With r2SCAN, we obtain for a Zn atom (bonded to 4 O and 1 H; to 4 O without the defect; 1.74 Å from the defect) at interstitial H (charge -1; as H on metal; nearest metals Zn at 1.6 Å, Zn at 1.7 Å, Zn at 3.0 Å, Ga at 3.1 Å and Zn at 3.2 Å) in amorphous InGaZnO4 (remark: not checked against measurements; a learned potential made the glass; usually not the lowest form at this charge; without the cell's charged background, about 0.2 eV higher per unit of positive charge; with the core hole its sign may differ) an initial-state zinc 1s core-electron binding energy minus its mean value in the film without defects of 0.14 eV and an initial-state Zn 1s core-level binding energy shift relative to the same atom in the defect-free structure of 0.08 eV.

With HSE06-D3(BJ)//r2SCAN+rVV10, we obtain for the reaction pyridine → C5H4N* + H* (by C-H scission) on a-WO3 with 4.1 OH/nm² (W native oxide model) (lateral cell area: 1.46 nm²) (remark: r2SCAN+rVV10 missed its lab check on barriers; a lower path may exist; one patch of a glass that a learned potential made) an activation energy from the adsorbed state of 2.76 eV and a transition-state energy relative to the separated reactants of 1.53 eV.

Calculations on dissociation of adsorbed SiH3I into adsorbed SiH3 and an adsorbed I atom on Ni-terminated δ-Ni2Si(100) (axes b < a < c) with rev-vdW-DF2 (remark: not checked against measurements) yield a surface reaction energy ΔE, each adsorbate in its own cell of -0.89 eV.

Calculations on an isolated pair of neutral Rb and La atoms (lowest electronic state found, relative to the separate atoms) with scalar-relativistic Hartree-Fock (remark: not checked against measurements) yield an interatomic potential at 0.8 Å of 619.4 eV, an interatomic potential at 0.9 Å of 403.2 eV, an interatomic potential at 1 Å of 274.9 eV, an interatomic potential at 1.1 Å of 192.9 eV, an interatomic potential at 1.2 Å of 136.9 eV and an interatomic potential at 1.3 Å of 97.60 eV.

Calculations on a freestanding (-111)-oriented monoclinic Hf0.5Zr0.5O2 (P21/c) thin film with a thickness of 5 cation layers (layered Hf/Zr ordering, 6 adsorbed H2O per face, 44 Å² surface cell) with PBEsol on r2SCAN+rVV10 geometries (remark: not checked against measurements) yield an energy measured from the monoclinic (P21/c) bulk and a reservoir of free H2O at 0 K of -283.3 meV per cation.

Calculations on Ge on the Al site complexed with a H interstitial (Ge_Al–H_i) in α-alumina (space group R-3c) (charge +1, spin 1/2, about C1 symmetry, nucleus: Al with 6 O at 1.83 to 1.99 Å, 3.45 Å from the atom with the most spin) with HSE06 (remark: this charge is never the stable one) yield a ²⁷Al CQ of -3.07 MHz, an electric field gradient asymmetry parameter of 0.87, a spin-up minus spin-down electron count in the atom's Voronoi cell of 0.005 electrons, a s-orbital spin population in the atom's PAW sphere of 0.001 electrons, a site-projected net spin of p character (PAW sphere) of 0.002 electrons and a Nd↑ − Nd↓ in the atom's PAW sphere of 0.001 electrons.

With ωB97M-V//ωB97X-D3(BJ), we obtain for the gas-phase dissociative ionization e⁻ + GeEt2Cl2 → GeEt2Cl + Cl⁺ + 2 e⁻ (remark: not checked against measurements) a minimum energy thermochemically required for the reaction at 0 K of 17.30 eV.

Calculations on a Hf atom (in C12H33HfN4; bonded to 4 N, and to O of the surface) of reacted Hf(NEtMe)4 (turned into C12H33HfN4 (with H from the slab, on O)) on (2×1)-reconstructed Si(100) surface with one Si–OH and one Si–H per dimer, all Si–OH on the same side of the row (θ = 0.42 nm⁻²) with PBEsol ΔSCF on r2SCAN+rVV10 geometries (remark: not checked against measurements; other products may be lower; less sure, as electrons probably drifted into a level that the hole pulls down; less sure for a transition metal in a compound) yield a Hf 4f7/2 binding energy shift relative to Hf bonded to 4 N in gas-phase Hf(NEtMe)4 of -0.14 eV.